Simulation summary

crystal  system  theory  remark  result
the reaction CH3CCH* → CH3CC* + H* on Mo(111)  -  r²SCAN+rVV10//rev-vdW-DF2  the same calculation in rev-vdW-DF2 missed its lab check  activation energy from the adsorbed reactant 0.56 eV; Ea,app (from the gas-phase reactant) -2.94 eV
Rh(C2H5)F5* dissociation into RhF5* and C2H5* on Rh(111)  -  RPBE//rev-vdW-DF2  a much lower path may exist  activation energy from the adsorbed reactant 1.75 eV
CHCHCHCCH(ads) → CHCHCH(ads) + CHC(ads) on IrSi(011) with Si termination, axes b < a < c  -  RPBE//rev-vdW-DF2  -  activation energy from the adsorbed reactant 1.31 eV
reaction Cu(hfac)2* → Cu(CF3C(O)CC(CF3)O)(hfac)* + H* on Al-terminated θ-CuAl2(001) precovered with 15.9 Al per nm²  1.83 nm² cell, hfac: hexafluoroacetylacetonate  optB88-vdW//rev-vdW-DF2  the same calculation in rev-vdW-DF2 missed its lab check on clean surfaces' barriers; it may split as it lands; only an estimate, as no saddle converged  activation energy from the adsorbed reactant 2.46 eV
reaction C2H6* → 2 CH3* on Si-terminated hexagonal MoSi2(10-11)  -  r²SCAN+rVV10//rev-vdW-DF2  the same calculation in rev-vdW-DF2 missed its lab check; only an estimate, as no saddle converged  activation energy from the adsorbed reactant 2.38 eV; Ea,app (from the gas-phase reactant) 2.14 eV
H loss from CH3CH2CHC* to give CH3CHCHC* and H* on the Si-terminated (210) facet of TiSi (axis convention b < c < a)  -  r²SCAN+rVV10//rev-vdW-DF2  the same calculation in rev-vdW-DF2 missed its lab check  activation energy from the adsorbed reactant 0.37 eV
reaction CN* → C* + N* on Al/Ni-terminated NiAl(110) precovered with 10.7 O per nm²  supercell area of 0.94 nm²  rev-vdW-DF2  this method missed its lab check on clean surfaces' barriers; the surface itself rearranges  activation energy from the adsorbed reactant 2.03 eV; reverse Ea relative to isolated adsorbed products 2.04 eV; ETS(covered) − ETS(clean), both relative to the gas phase 0.40 eV
Al(CH3)ClF(a) → Al(CH3)F(a) + Cl(a) on the Al-terminated (100) face of RuAl  -  rev-vdW-DF2  this method missed its lab check  activation energy from the adsorbed reactant 0.59 eV; Ea,app (from the gas-phase reactant) -1.73 eV
reaction Ir(EtCp)(chd)* → Ir(EtCp)* + chd* on Ir(111)  chd: 1,3-cyclohexadiene  optB88-vdW//rev-vdW-DF2  the same calculation in rev-vdW-DF2 missed its lab check; the path may rise further; only an estimate, as no saddle converged  activation energy from the adsorbed reactant 0.69 eV; Ea,app (from the gas-phase reactant) -0.70 eV
the reaction CH3N(CH)CH3* → CH3N(C)CH3* + H* on Co(0001)  -  rev-vdW-DF2  this method missed its lab check  activation energy from the adsorbed reactant 0.09 eV
reaction Al(MeCp)* → Al* + (MeCp)* on Al/Sc-terminated Al3Sc(111)  -  rev-vdW-DF2  this method missed its lab check; DFT didn't follow the whole path  activation energy from the adsorbed reactant 0.36 eV; Ea,app (from the gas-phase reactant) -1.49 eV
the reaction Al(CH3)2ClI* → Al(CH3)2I* + Cl* on Al-terminated Al3Ti(110)  -  rev-vdW-DF2  this method missed its lab check; a lower path, on which other bonds change too, may exist  activation energy from the adsorbed reactant 0.73 eV
reaction Ru(Me-amd)* → Ru(CH3NC(CH2)NCH3)* + H* on Ru(10-11)  Me-amd: N,N'-dimethylacetamidinate  RPBE//rev-vdW-DF2  -  activation energy from the adsorbed reactant 0.39 eV
reaction CoCp(CO)2* → Co(CO)2* + (Cp)* on Co/Si-terminated CoSi2(110)  -  rev-vdW-DF2  this method missed its lab check; it probably has a faster way to split  activation energy from the adsorbed reactant 0.33 eV; Ea,app (from the gas-phase reactant) -1.47 eV
the reaction COH* → CO* + H* on Ni/Si-terminated NiSi(010) (axes b < a < c)  -  optB88-vdW//rev-vdW-DF2  the same calculation in rev-vdW-DF2 missed its lab check  activation energy from the adsorbed reactant 0.51 eV
reaction Al(N(CH3)2)(EtCp)* → Al(N(CH3)2)* + (EtCp)* on Al/Ir-terminated IrAl(110)  -  RPBE//rev-vdW-DF2  -  activation energy from the adsorbed reactant 0.39 eV
the reaction Ta(N(CH3)2)5* → Ta(CH3NCH2)(N(CH3)2)4* + H* on Al-terminated Al3Ta(110)  -  RPBE//rev-vdW-DF2  the barrier may be too low, as DFT didn't follow the whole path; the reactant is unbound in this method, so this means little  activation energy from the adsorbed reactant 1.16 eV
surface reaction SiH2Cl2_ad → SiH2Cl_ad + Cl_ad on Si-terminated NbSi2(10-12) in the presence of 5.2 coadsorbed I per nm²  supercell area of 1.53 nm²  optB88-vdW//rev-vdW-DF2  the same calculation in rev-vdW-DF2 missed its lab check on clean surfaces' barriers; the surface itself rearranges  activation energy from the adsorbed reactant 1.21 eV; reverse Ea relative to isolated adsorbed products 1.81 eV; Ea,app (from the gas-phase reactant) 0.58 eV
CH3CH2CH(ads) → CH3CH2C(ads) + H(ads) on Si-terminated PtSi(011) (axes b < a < c)  -  RPBE//rev-vdW-DF2  -  activation energy from the adsorbed reactant 1.59 eV
CH2NH(a) → CHNH(a) + H(a) on the Si-terminated (110) face of Mo5Si3  -  optB88-vdW//rev-vdW-DF2  the same calculation in rev-vdW-DF2 missed its lab check  activation energy from the adsorbed reactant 1.21 eV; Ea,app (from the gas-phase reactant) -1.02 eV
reaction Ta(NH3)Cp(CO)2* → TaCp(CO)2* + NH3* on N-terminated ε-TaN(10-11)  -  optB88-vdW//rev-vdW-DF2  the same calculation in rev-vdW-DF2 missed its lab check; a bond is so stretched that an adsorbate may be little more than its pieces; a pose with a barely broken bond is lower; the barrier may be far too high, as the path may not begin at the reactant's lowest pose; only an estimate, as no saddle converged  activation energy from the adsorbed reactant 0.27 eV
CH2C(C)CH* dissociation to CH2CC* + CH* over the Ru/Si-terminated CsCl-type RuSi(110) slab  -  r²SCAN+rVV10//rev-vdW-DF2  the same calculation in rev-vdW-DF2 missed its lab check  activation energy from the adsorbed reactant 0.95 eV
the reaction Rh(CO)* → Rh* + CO* on Si-terminated MnP-type RhSi(011) (axes b < a < c)  -  RPBE//rev-vdW-DF2  -  activation energy from the adsorbed reactant 1.08 eV
surface reaction Ta(CH3)2Cl_ads → Ta(CH3)Cl_ads + CH3_ads on TaSi2(10-12), Si termination  -  optB88-vdW//rev-vdW-DF2  the same calculation in rev-vdW-DF2 missed its lab check; the surface itself rearranges  activation energy from the adsorbed reactant 0.57 eV
formation of CH2CC* and an adsorbed hydrogen atom from CH3CC* on silicon-terminated C49-type TiSi2(021) (Miller indices for a < c < b)  -  rev-vdW-DF2  this method missed its lab check  activation energy from the adsorbed reactant 1.09 eV
dissociation of adsorbed CH2NCH2 into CH2NCH* and H* on Si-terminated t-WSi2(112) (tetragonal)  -  optB88-vdW//rev-vdW-DF2  the same calculation in rev-vdW-DF2 missed its lab check  activation energy from the adsorbed reactant 1.21 eV
the reaction Ni(tmeda)Cl2* → NiCl2* + tmeda* on Ni-terminated δ-Ni2Si(100) (axes b < a < c)  tmeda: tetramethylethylenediamine  RPBE//rev-vdW-DF2  may be bound too weakly, as this method favours another spin; the path may rise further; only an estimate, as no saddle converged  activation energy from the adsorbed reactant 0.24 eV; Ea,app (from the gas-phase reactant) -0.65 eV
the reaction CH3N(CH2)CHCH(CH3)O* → CH3CH(O)CHN(CH2)CH2* + H* on Si-terminated NiSi2(111)  -  rev-vdW-DF2  this method missed its lab check; the barrier may be too low, as DFT didn't follow the whole path  activation energy from the adsorbed reactant 0.86 eV
CH2C* dissociation into CH2* and C* on the Al-terminated γ-TiAl(110) surface  -  rev-vdW-DF2  this method missed its lab check  activation energy from the adsorbed reactant 1.35 eV
surface reaction SiH2N(CH3)2_ads → N(CH3)2_ads + SiH2_ads on Mo3Si(110), Si termination  -  RPBE//rev-vdW-DF2  further bonds break past the saddle  activation energy from the adsorbed reactant 0.78 eV
dissociation of adsorbed CpH into adsorbed Cp and H on Hf/N-terminated HfN(100)  -  rev-vdW-DF2  this method missed its lab check; the program warned about an electronic state  activation energy from the adsorbed reactant 0.80 eV; Ea,app (from the gas-phase reactant) -0.92 eV
reaction SiH2N(CH3)2* → SiHN(CH3)2* + H* on Si-terminated ZrSi2(021) (axes c < a < b)  -  RPBE//rev-vdW-DF2  -  activation energy from the adsorbed reactant 0.44 eV